Computed values

[DFT-HSE06] C in Fd-3m, Ge on C's site next to interstitial C, charge +1, spin 1/2, about C1 symmetry, nucleus: C with 3 C at 1.39 to 1.50 Å and 1 Ge at 1.82 Å, 2.13 Å from the atom with the most spin: isotropic ¹³C hyperfine coupling a = 82.0 MHz, axial ¹³C hyperfine coupling b (A∥ = a + 2b) = 9.85 MHz, net spin on the atom (in its Voronoi cell) = 0.078 electrons, net s spin on the atom (in its PAW sphere) = 0.012 electrons, net p spin on the atom (in its PAW sphere) = 0.047 electrons